crystal	space group	system	functional	electron affinity [eV]
rock-salt CsCl	Fm-3m	(001) surface, 3.5 Å film	HSE06	1.11
potassium selenide K2Se3	Cmc21	(110) surface plane, film thickness 17.9 Å	WC	3.49
lutetium selenide Lu2Se3	Immm	(010) surface plane, film thickness 11.0 Å	PBE0@PBE	3.38
indium gallium oxide InGaO3	R-3	(0001) surface plane, film thickness 4.7 Å	PBE	3.79